crystal  space group  method  result
Al6NbHf  P4/mmm, no. 123  DFT (r2SCAN)  density of electronic states at εF 0.22 per eV per atom
BiNa5Se4  Immm, no. 71  hybrid DFT (HSE06)  calculated minimum direct energy gap 2.11 eV; calculated band gap with SOC 1.51 eV; calculated lowest direct bandgap including spin-orbit interaction 1.71 eV
IrLa2Ge3  Fmmm, no. 69  DFT (r2SCAN)  imaginary part of the dielectric constant due to interband transitions at 3 eV 13; imaginary part of the dielectric constant due to interband transitions at 5 eV 11
ZnRu3Sc2  R-3m, no. 166  DFT (r2SCAN)  relative change in magnetic moment per unit volumetric strain, (dM/M)/(dV/V) 2.27; modulus of hydrostatic compression 163 GPa
FeTiSi  Amm2, no. 38  DFT (r2SCAN)  product of resistivity and electron mean free path along the least favourable axis 41.9 ×10⁻¹⁶ Ω m²
Nb9Te2S3  P21/m  DFT (r2SCAN)  average partial charge on niobium by Bader partitioning 0.59 e; average partial charge on tellurium by Bader partitioning -0.70 e; average partial charge on sulfur by Bader partitioning -1.30 e
CsCuICl6  P1  hybrid DFT (HSE06)  largest sphere-integrated Cu moment magnitude 0.63 μ_B
Pd6Sr2AsTe  Pmmn, no. 59  DFT (r2SCAN)  plasma frequency 3.19 eV; RMS Fermi velocity 4.83 ×10⁵ m/s; ρ0 × λ 25.1 ×10⁻¹⁶ Ω m²; lowest plasma frequency ωp 2.54 eV; highest plasma frequency ωp in any direction 3.58 eV; resistivity–mean free path product along the best axis 20.5 ×10⁻¹⁶ Ω m²
Sc3Mg2Cu3  Immm  DFT (r2SCAN)  bulk elastic modulus 72 GPa
chromium(III) phosphate  Pnma, no. 62  r²SCAN+U  elastic stiffness constant C11 189 GPa; elastic stiffness constant C12 25.2 GPa; elastic stiffness constant C13 61.0 GPa; elastic stiffness constant C22 191 GPa; elastic stiffness constant C23 40.4 GPa; elastic stiffness constant C33 178 GPa
GaMnV4  P4/mmm, no. 123  DFT (r2SCAN)  imaginary part of the dielectric constant due to interband transitions at 0.5 eV 41; imaginary part of the dielectric constant due to interband transitions at 0.75 eV 37; imaginary part of the dielectric constant due to interband transitions at 1 eV 34; imaginary part of the dielectric constant due to interband transitions at 1.25 eV 32; imaginary part of the dielectric constant due to interband transitions at 1.5 eV 31; imaginary part of the dielectric constant due to interband transitions at 2 eV 26
Sr2AgZn3  Cm  DFT (r2SCAN)  wavelength of the dip in R(λ) 700 nm; dip reflectance 60 %
CuNa2CsBr4  Cmcm, no. 63  r²SCAN+rVV10  splitting of the top two valence bands 0.00 eV
As2Se2S  C2/m, no. 12  r²SCAN+rVV10  elastic stiffness constant C46 2.0 GPa
WCrCa2O6  P-1, no. 2  r²SCAN+U  average partial charge on calcium by Bader partitioning 1.61 e; average partial charge on chromium by Bader partitioning 1.90 e; average partial charge on tungsten by Bader partitioning 2.84 e; average partial charge on oxygen by Bader partitioning -1.33 e
Ga2Cu5Fe  P4/mmm, no. 123  DFT (r2SCAN)  nearest-neighbour spacing d(Cu–Cu) 2.55 Å; shortest Cu–Ga distance 2.55 Å; shortest Fe–Cu distance 2.58 Å
Cs3MnCl7  P4/mbm  r²SCAN+U+rVV10  Mn magnetic moment 3.15 μ_B
ThInRbCl6  P-31c, no. 163  r²SCAN+rVV10 shifted to the HSE06 gap  no(589 nm) 1.83; refractive index for 589 nm light polarised parallel to the c-axis 1.78
ScGeTaO6  P42nm, no. 102  DFT (r2SCAN)  occupation n_3d per Sc atom 1.1; centre of gravity of the occupied Sc 3d states with respect to the top of the valence band -3.15 eV; occupation n_4s per Ge atom 0.6; centre of gravity of the occupied Ge 4s states with respect to the top of the valence band -7.95 eV; occupation n_4p per Ge atom 0.9; centre of gravity of the occupied Ge 4p states with respect to the top of the valence band -5.09 eV
PtYbGe2  Immm, no. 71  DFT (r2SCAN)  plasma frequency 2.77 eV; RMS Fermi velocity 3.28 ×10⁵ m/s; ρ0 × λ 23.0 ×10⁻¹⁶ Ω m²; lowest plasma frequency ωp 2.03 eV; highest plasma frequency ωp in any direction 3.74 eV; resistivity–mean free path product along the best axis 13.5 ×10⁻¹⁶ Ω m²
C10H7Br5O2  Cc, no. 9  r²SCAN+rVV10  shortest C–H distance 1.09 Å; shortest C–O distance 1.21 Å; nearest-neighbour spacing d(C–C) 1.40 Å; shortest C–Br distance 1.88 Å
FeMnSi  P-62m, no. 189  DFT (r2SCAN)  μ_0M_s 1.60 T; spin polarization at EF -55 %
Sr3Ge4  Immm, no. 71  DFT (r2SCAN)  occupation n_4s per Ge atom 1.5; normalized first moment of the occupied Ge 4s projected density of states about EF -8.67 eV; occupation n_4p per Ge atom 3.3; normalized first moment of the occupied Ge 4p projected density of states about EF -2.75 eV
Sc6As2P3Se  C2/m, no. 12  DFT (r2SCAN)  elastic stiffness constant C46 -7.5 GPa
Zn2Ti3Sc2  R3m, no. 160  DFT (r2SCAN)  μ_0M_s 0.016 T; spin polarization at EF 1 %
BiBa2KO5  Immm, no. 71  r²SCAN shifted to the HSE06 gap  energy at which direct absorption first reaches 1 per micrometre 3.31 eV; calculated absorption threshold measured from the band-gap energy 0.36 eV; energy at which direct absorption first reaches 10 per micrometre 3.81 eV; direct absorption coefficient at 589 nm 0.00 per μm; maximum theoretical PV efficiency for a 0.5-micrometer-thick absorber (direct absorption only) 2.3 %
Ir2Mg3La4  P2/m, no. 10  DFT (r2SCAN)  volume per atom 28 Å³ per atom
RhNb7  R-3m, no. 166  DFT (r2SCAN)  product of resistivity and electron mean free path along the least favourable axis 9.08 ×10⁻¹⁶ Ω m²
Zn4AgIr  C2/m, no. 12  DFT (r2SCAN)  unscreened free-electron (Drude) plasma energy 6.35 eV; lowest principal unscreened plasma frequency 5.84 eV; energy of the lowest-lying plasmon 13.43 eV; −Re(ε)/Im(ε) at a wavelength of 633 nm 0.56; total solar absorptance of an opaque surface 35 %; light transmittance τv of a 10 nm layer 33 %
SrZnGa2Sn  Imm2  DFT (r2SCAN)  volume-normalised absorption cross-section of a small spherical particle in water over 400–700 nm 11 μm²/μm³; volume-normalised absorption cross-section of a small spherical particle in water over 700–1350 nm 4.2 μm²/μm³
Cs2YbIBrCl2  I4mm  r²SCAN+rVV10  shortest Yb–Cl distance 2.70 Å; shortest Yb–Br distance 2.85 Å; shortest Yb–I distance 3.13 Å; shortest Cs–Cl distance 3.62 Å
Mg6Y2La  P6/mmm, no. 191  DFT (r2SCAN)  La 5d contribution to N(EF) in states per eV per La atom 1.17; La 4f contribution to N(EF) in states per eV per La atom 0.11; Y 4d contribution to N(EF) in states per eV per Y atom 1.40